{"formula": "amorphous Ga-Zn-O with Ga:Zn = 2:1", "case": "Ga atom (bonded to 4 O at 1.82 to 1.90 Å) (the 2nd highest in coupling of 4 such), no defects, quench #7", "xc": "r2SCAN with semicore states", "remark": "such values missed their lab check; a learned potential made the glass", "quadrupole coupling C_Q of ⁷¹Ga [MHz]": 17.3}
{"formula": "a-Ga₂O₃", "case": "Ga atom (bonded to 4 O; 3.34 Å from the defect) at an O vacancy (charge 0; the missing O was bonded to 3 Ga; nearest metals Ga at 1.4 Å, Ga at 1.8 Å, Ga at 2.2 Å, Ga at 2.8 Å and Ga at 3.0 Å)", "xc": "DFT-r2SCAN", "remark": "such values missed their lab check; a learned potential made the glass; the sign means little, as η is near 1", "quadrupole coupling C_Q of ⁷¹Ga [MHz]": 17.4, "field-gradient asymmetry η": 0.98}
{"formula": "amorphous In-Ga-Zn-O (In:Ga:Zn = 1:4:1)", "case": "Ga atom (bonded to 4 O; 3.61 Å from the defect) at an O vacancy (charge +2; the missing O was bonded to 2 Ga and 1 Zn; nearest metals Ga at 2.3 Å, Zn at 2.4 Å, Ga at 2.6 Å, Ga at 3.5 Å and Ga at 3.6 Å)", "xc": "DFT-r2SCAN", "remark": "such values missed their lab check; a learned potential made the glass", "quadrupole coupling C_Q of ⁷¹Ga [MHz]": -15.4, "field-gradient asymmetry η": 0.39}
{"formula": "amorphous Ga-Zn-O with Ga:Zn = 1:2", "case": "Ga atom (bonded to 4 O; 3.14 Å from the defect) at an O vacancy holding one H (charge -1; as H on metal; the missing O was bonded to 1 Ga and 2 Zn; nearest metals Zn at 1.4 Å, Ga at 1.6 Å, Zn at 2.3 Å, Zn at 3.2 Å and Zn at 3.3 Å)", "xc": "LAK on r2SCAN geometries", "remark": "such values missed their lab check; a learned potential made the glass; metals trap two of the electrons, and in HSE06 such forms are almost never as stable as charge +1; the sign means little, as η is near 1", "quadrupole coupling C_Q of ⁷¹Ga [MHz]": 25.8}